First-principles data

Sr3Ru2O9 (P-1)
functional: DFT (r2SCAN)
300 K effective density of valence-band states N_V: 2.5e+20 per cm³
ΔE to next VB (same spin): 0.01 eV
E_VBM − E_VBM(opposite spin): 0.15 eV

Ti4Pd3Au2 (C2/m), 197Au Mössbauer effect
functional: DFT (r2SCAN)
nuclear quadrupole splitting of Au: -0.58 mm/s
Au-site V_zz: -5.34 ×10²¹ V/m²
Au quadrupolar asymmetry parameter η_Q: 0.37

Ba2OTe (P4/nmm), F on the O site, defect formation energy minimized over growth conditions
functional: r2SCAN+rVV10 with HSE06 band edges
remark: further charges may be stable
E_f(q = +1, E_F = E_VBM): -2.65 eV
E_f(q = 0, E_F = E_VBM): -0.07 eV

InTeSe3 (P21/m), holes
functional: HSE06 with spin–orbit coupling
thermoelectric power at room temperature and a carrier density of 1e+20 cm⁻³: 3 μV/K

HfTaCo2Ir2Zn2 (P-4m2)
functional: DFT (r2SCAN)
Ta quadrupolar asymmetry parameter η_Q: 0.00
Co quadrupolar asymmetry parameter η_Q: 0.21

Li2CrTiSe4 (P2/m)
functional: DFT (r2SCAN)
Cr 3d projected DOS at the Fermi level (states/eV per Cr atom): 0.22
Ti 3d projected DOS at the Fermi level (states/eV per Ti atom): 1.55
Se 4p projected DOS at the Fermi level (states/eV per Se atom): 0.091

C12H8MnN4S2 (C2/c)
functional: r2SCAN with spin–orbit coupling
MCA constant: 0.0070 MJ/m³

BaSr2Sb2 (P-3m1)
functional: r2SCAN with spin–orbit coupling
remark: The undoped crystal's own electrons and holes change the coefficient by 10 μV/K or more up to 10¹⁸ per cm³ at 900 K, and the second set's often at heavier doping and lower temperature too. Those values hang on the gap, and on giving electrons and holes the same relaxation time. r2SCAN usually makes a gap too narrow. HSE06 gives these bands a gap of 1.58 eV
S_undoped(600 K) with DOS scattering: -413 μV/K

LaPdAs (P63/mmc), conduction electrons
functional: HSE06 with spin–orbit coupling
thermoelectric power at room temperature and a carrier density of 1e+18 cm⁻³: -9 μV/K

Bi3AsSe3 (P21/m), holes
functional: r2SCAN with spin–orbit coupling
remark: The undoped crystal's own electrons and holes change the coefficient by 10 μV/K or more up to 10¹⁹ per cm³ at 300 K, up to 10²⁰ at 600 K and up to 10²⁰ at 900 K, and the second set's often at heavier doping and lower temperature too. Those values, of which some even have their sign reversed, hang on the gap, and on giving electrons and holes the same relaxation time. r2SCAN usually makes a gap too narrow. HSE06 gives these bands a gap of 0.04 eV
thermoelectric power at room temperature and a carrier density of 1e+21 cm⁻³: 48 μV/K

CaAl2SiN4 (Pmn21)
functional: DFT (r2SCAN)
remark: signs depend on the cell's orientation
ionic part of the EO coefficient r33: -0.28 pm/V

Cr2MnRuN (Amm2)
functional: r2SCAN with spin–orbit coupling
orbital magnetic moment of chromium with spins along the b axis: -0.001 μB
orbital magnetic moment of manganese with spins along the b axis: 0.009 μB
orbital magnetic moment of ruthenium with spins along the b axis: 0.055 μB
orbital moment of Cr for a-axis magnetisation: -0.005 μB
orbital moment of Mn for a-axis magnetisation: 0.028 μB
orbital moment of Ru for a-axis magnetisation: 0.029 μB